DFT results

formula & system & method & result \\
\hline
Si(100)-(2×1):Cl with one Cl per dimer atom & etch step (*Si)2(*SiCl)Si• + CF3I(g) → (*Si)2(*SiCl)SiI + CF3(g) (the dangling bond taking I from CF3I), cell area 1.18 nm² & r2SCAN+rVV10 & final-state length of the newly formed Si–I bond 2.45 angstrom \\
α-quartz SiO2(0001) with 9.7 geminal silanols per nm² & etch step (*O)2Si(OH)2 + HI(g) → (*O)2SiI(OH) + H2O(g) (HI replacing OH), 1.44 nm² cell & r2SCAN+rVV10 & product-state length of the new Si-I bond 2.45 angstrom \\